Al2GaP3(100) in I-4m2, 5.8 Å film | PBE | computed electronic band gap 0.51 eV
SiGeO4(110) in I4_1md, 8.6 Å film | PBE (remark: doubtful: it includes the strain energy of another functional's geometry) | surface energy σ 0.81 J m-2
IrCo3Si4 in R3 | r²SCAN | a-axis lattice constant 6.339 Å | cell parameter along the c axis 7.793 Å
C15 ZrZn2 in Fd-3m, Ta substituting for Zr, 1 in 8 | PBE | ΔE_sub 0.77 eV
Pb in Fm-3m | RPBE | bulk modulus 35 GPa; vs expt.: bulk modulus = 46 GPa (293 K)
Al2GaN3 in P3m1, V_Al^{0} (site 4 of 4), 48-atom cell | PBEsol (remark: doubtful) | M_tot per cell 2.938 Bohr magnetons
monoclinic NaOH(010) in P2_1/m, 8.4 Å film | r²SCAN | E_vac − E_VBM 4.43 eV
Ga4TeSe3 in P3m1 | PET-OMat-S+D3(BJ) (machine-learned potential) | shear modulus (VRH average) 17.35 GPa | modulus of elasticity (Hill average) 43.60 GPa | c11 83.92 GPa | c12 23.68 GPa | c13 9.80 GPa | c33 38.43 GPa